Simulation summary

Ag3Sc2Au2Zn [No. 115] by SevenNet-l3i5 (machine-learned potential) (remark: without LO-TO splitting) -> highest zone-center phonon 194 cm-1
AuAgZn2 [No. 225] by DFT-PBEsol -> electron-phonon coupling constant λ 0.429, electrons' mean free path at 300 K 13.80 nm
AlB3N4 [P-4m2] by B1WC -> calculated smallest direct gap 4.732 eV
SrHg3Ga [No. 107], +0.75% [100] uniaxial strain by DFT-r2SCAN -> lattice constant c 11.36 Å, density 9.885 g/cm³, mean distance to the nearest neighbour 2.835 Å, shortest distance from Sr to its first shell of neighbours 3.546 Å, longest distance from Sr to its first shell of neighbours 3.776 Å, mean transverse strain -0.193 %
FePtNi2 [No. 22] by DFT-HSE06 -> volume 13 Å³/atom
Nb2TiSnS8 [P-1], +3% uniaxial strain along [001], other dimensions held by DFT-r2SCAN -> density of states within about 0.4 eV of the Fermi level 0.412 states/eV per atom
KNaIn2I2Br2 [P2/m] by PBEsol+SOC (remark: doubtful: it includes the strain energy of another functional's geometry) -> energy of mixing from KNaIn2I4 and KNaIn2Br4 in the P2/m structure 9.627 meV/atom
In4Al2PSb5 [No. 156] by DFT-PBEsol -> shear modulus (Hill average) 22.42 GPa, Young's modulus (Hill average) 58.18 GPa, elastic constant C11 78.27 GPa, elastic constant C12 35.44 GPa, elastic constant C13 26.43 GPa, elastic constant C33 98.35 GPa
Li2BiAsO6 [No. 5] by DFT-HSE06 -> electron effective mass 0.51 m_e
NbSi3CGe3 [No. 38] by DFT (LDA) -> density of states within about 0.2 eV of the Fermi level 0.379 states/eV per atom
CdHg3Te4 [R3m], at 1 GPa by DFT-PBEsol -> calculated band gap 0.0 eV
TlGeI3 [R-3] by DFT-r2SCAN -> formation energy -0.6 eV/atom
BaPd2P2 [P4/mmm] by HSE03+SOC -> calculated band gap 0.0 eV
alpha-Zn2V2O7, +3% equibiaxial strain in (001), other strain components zero by DFT-r2SCAN -> lowest optical phonon at the zone centre (negative if imaginary) 81.35 cm⁻¹, mean electronic relative permittivity 3.980, long-wavelength refractive index (mean over directions) 1.995
ordered Mg0.75Cd0.25 [No. 221] by DFT-r2SCAN (remark: doubtful) -> mean Fermi velocity 10.70 10⁵ m/s
TaW3Ru2 [No. 65] by rVV10 (remark: doubtful: it includes the strain energy of another functional's geometry) -> formation energy 0.1 eV/atom
Nb2PtAl3 [No. 65] by PET-OMat-S (machine-learned potential) -> volume 16 Å³/atom
2H-Ge, under biaxial strain of +2.4% in the (11-20) plane by DFT-r2SCAN -> energy relative to the unstrained cell 13.29 meV/atom, mean in-plane stress, positive in tension 3.741 GPa
CaCdAsH [No. 186], +1.5% [11-20] uniaxial strain by DFT-r2SCAN -> lattice constant a 4.354 Å, lattice constant c 9.835 Å, density 4.655 g/cm³, mean distance to the nearest neighbour 2.226 Å, shortest distance from H to its first shell of neighbours 1.848 Å, longest distance from H to its first shell of neighbours 1.848 Å
Pd2GaAl2 [P-3m1] by DFT-PBEsol -> resistivity from phonons at 300 K (in the basal plane) 6.676 μΩ cm, resistivity from phonons at 300 K (along c) 10.98 μΩ cm, electron-phonon coupling constant λ 0.227, electrons' mean free path at 300 K 19.55 nm
FeB-type TiSi [Pnma], -0.5% biaxial strain in the (001) plane by PBEsol+DMFT -> largest lasting moment of a d shell in the paramagnet 0.036 μB, largest instantaneous moment of a d shell 1.638 μB, mass enhancement of the quasiparticles 1.135
InSb2O4Br [No. 123] by M11 -> calculated band gap 6.6 eV
ordered Mg0.25Cd0.25Zn0.5S [No. 121], uniaxial [110] strain of +1.5%, laterally clamped by DFT-PBEsol -> energy relative to the unstrained cell 1.590 meV/atom, uniaxial stress, positive in tension 1.580 GPa
Rb2MnPbS4 [No. 121] by DFT (LDA) (remark: not the ground state; doubtful: it includes the strain energy of another functional's geometry) -> formation energy -0.7 eV/atom
AlVO4 [No. 216], under biaxial strain of -1% in the (001) plane by CHGNet 0.3.0 (machine-learned potential) -> energy relative to the unstrained cell 0.594 meV/atom, mean in-plane stress, positive in tension -0.457 GPa
ordered In0.2Ga0.4Al0.4As [No. 119] by SevenNet-0 (machine-learned potential) -> formation energy -0.4 eV/atom
NiRu3 [No. 12] by DFT-HSE06 -> formation energy 0.2 eV/atom
GaBr2I [No. 194] by DFT (LDA) (remark: doubtful: it relaxed to a cell whose proportions differ from the given one's by over 8%; without LO-TO splitting) -> highest zone-center phonon 194 cm-1
NiAuSn [No. 139], -1.5% [100] uniaxial strain by HISS+SOC -> calculated band gap 0.0 eV
ordered Sc0.6In0.2Ga0.2N [No. 44] by PET-OMAD-S (machine-learned potential) -> formation energy -1.2 eV/atom
NiRhF6 [No. 148], +2.4% equibiaxial strain in (0001), other strain components zero by DFT-r2SCAN -> magnetic moment 0.4 μB/atom
SrLa2ZrO6 [No. 148] by SevenNet-l3i5 (machine-learned potential) -> bulk modulus 92 GPa